Calculated properties

At the HSE06 on r²SCAN+rVV10 geometries level, monoclinic (P21/c) HfO2 with Gd on 12.5% of the cation sites and compensating vacancies on 3.12% of the O sites (clamped to the polar phase's (001) plane at 0% biaxial strain, in its own lowest orientation, one quasi-random Hf28Gd4O62 cell) (remark: not checked against measurements; 4f levels left out) shows a HOMO energy relative to the polar Pca2_1 film, anion-aligned of -0.05 eV and a conduction band minimum relative to that of the polar Pca21 film (aligned at the anions) of -0.09 eV.
At the r²SCAN+rVV10 level, initially bare hexagonal La2O3(0001), after adsorbing 1.7 HCl per nm² (1.20 nm² cell) shows a mean net atomic charge (Bader) before modification, surface La that gains 1 added Cl neighbors of 2.09 e, a ⟨q_Bader⟩ after modification, surface La coordinated by 1 added Cl of 2.10 e, an initial mean bond distance to back-bonded O neighbours, intact bonds, for surface La that takes up 1 added Cl of 2.535 Å and a ⟨d(La–O)⟩ of the intact back bonds after modification for surface La bonded to 1 of the added Cl atoms of 2.561 Å.
At the rev-vdW-DF2 on r²SCAN+rVV10 geometries level, the reaction Si-C + CH3OH → Si-OCH3 + H-C of one molecule with one Si-C bond in H-free amorphous silicon oxycarbide with 9 at.% C (Si42C10O64 model) (at one 1.94 Å bond picked for a low transition state, with the attacked Si bonded to 3 O and 1 C, and the leaving C to 4 Si at angles of 106°, 110° and 114° to the bond) (remark: not checked against measurements; the glass is a bond-switching model) shows a pre-reactive complex energy relative to the separated reactants (free molecule and empty glass) of -0.67 eV.
At the r2SCAN meta-GGA level, an O atom (bonded to 3 In and 1 Ga; 3.78 Å from the defect) at an O vacancy holding two H (charge 0; as two H on metals; the missing O was bonded to 3 In and 1 Ga; nearest metals In at 2.1 Å, Ga at 2.2 Å, In at 2.3 Å, In at 2.4 Å and In at 3.3 Å) in amorphous In-Ga oxide (In:Ga = 3:1) (remark: not checked against measurements; a learned potential made the glass; with the core hole its sign may differ) shows an O 1s BE shift (initial state only) vs. mean O BE of the defect-free film of -0.15 eV and a change in the atom's initial-state O 1s binding energy on introducing the defect of -0.04 eV.
According to DFT-LDA, a bilayer of α-In2Se3-type Al2Se3 (fourfold side up) on α-In2Se3-type Al2Se3 (fourfold side down) sliding from AbBcA BcAaB to AbBcA CaBbC stacking (sites lettered from the bottom, anions in capitals) (remark: not checked against measurements; a change to the β form may be easier than sliding) has a sliding barrier (out of AbBcA BcAaB stacking) of 19.24 meV per unit cell, a sliding barrier per area (out of AbBcA BcAaB stacking) of 1.613 meV/Å² and a sliding barrier (out of AbBcA CaBbC stacking) of 9.37 meV per unit cell.
According to PBEsol on r²SCAN+rVV10 geometries, a shorted capacitor of wurtzite Al0.67Sc0.33N (0001) on Ti-ended TiN(111) and under W(110) (8 cation planes thick, ordered alloy with zigzag chains of the rarer cation, rock-salt TiN and bcc W strained to fit the film, abrupt single-domain model, polarized toward the top interface) (remark: not checked against measurements; the bottom electrode is strained by up to 5.6%) has an out-of-plane E-field in the film (negative if depolarizing) of 4.1 MV/cm.
According to RPBE on r²SCAN+rVV10 geometries, a wurtzite Al0.67Sc0.33N(0001) capacitor with short-circuited Pt(111) electrodes (8 cation planes thick, ordered alloy with zigzag chains of the rarer cation, fcc Pt strained to fit the film, abrupt single-domain model, polarized from bottom to top, with one added H atom in the layer of cation plane 4 from the bottom, one per 55 Å², neutral cell) (remark: not checked against measurements) has a defect formation energy of the additional H, from H2 at 0 K, without corrections of 0.70 eV.
At the RPBE on rescaled r²SCAN geometries level, cleavage along a (111) plane doped with Al at Co sites in CoSi2 (cobalt silicide) (Fm-3m, no. 225) (fluorite-type structure, 2.05 Al per nm² or 1 per 4 primitive cells of the plane, neutral cell, cut between atomic planes 1.53 Å apart, with Si outermost on both sides) (remark: not checked against measurements) shows a change in relaxed work of separation per Al atom (bulk-to-surface segregation energy, negative if embrittling) of -1.03 eV, a relative change in relaxed W_sep vs. the pure crystal of -12.5 % and a relaxed W_sep (total for the two surfaces) of 2.30 J m-2.